At the DFT-PBEsol level, Sr₂NbTiO₆ (P4/mmm) (+4.5% biaxial strain in (001), no Poisson relaxation) shows a near-Fermi-level density of states (DOS, window half-width ≈ 0.2 eV) of 0.231 states/eV per atom, a total energy per atom referenced to zero strain of 63.32 meV per atom and a direction-averaged in-plane stress σ_ip (positive for tension) of 16.05 GPa.
According to DFT-PBEsol, Ti₂RuCu (P4mm) has a near-Fermi-level density of states (DOS, window half-width ≈ 0.2 eV) of 0.922 states/eV per atom, an average Fermi velocity of 2.766 10⁵ m/s, a polarization-averaged intraband plasma energy of 4.083 eV, an ab-plane unscreened plasma frequency of 3.912 eV, a bare c-axis plasma frequency ω_p,c of 4.406 eV and a directionally averaged resistivity–mean free path product of 9.797 10⁻¹⁶ Ω m².
At the DFT-PBE level, LaYTaNbO₈ (P2) shows an average volume per atom of 13.3 Å3/atom.
According to DFT-PBEsol, ordered Mg₀.₅Zn₀.₅Te (R3m) has a mass per unit volume of 4.682 g cm⁻³, a mean distance to the closest neighbouring atom of 2.681 Å, a unit-cell edge length a of 4.405 Å, a lattice parameter c of 43.67 Å and an average of the 4 shortest interatomic distances from the Te site of 2.710 Å.
According to DFT (LDA), Sr₂CdWO₆ (Imm2) has a calculated bandgap of 2.94 eV.
At the DFT-PBE level, Ta₂Nb₂WC₅ (Imm2) shows a near-Fermi-level density of states (DOS, window half-width ≈ 0.2 eV) of 0.395 states/eV per atom.
At the PET-OMAD-S (machine-learned potential) level, γ-Ge₃N₄ shows an average volume per atom of 9.9 Å3/atom.
Experimentally, MnSO4 (α, Cmcm) has a density of 3.47 g/cm³ (X-ray density, from lattice constants). At the DFT-r2SCAN level, MnSO₄ (Cmcm) (collinear AFM, moments changing sign from one (001) plane to the next) shows a mass per unit volume of 3.485 g cm⁻³ and a mean distance to the closest neighbouring atom of 1.577 Å.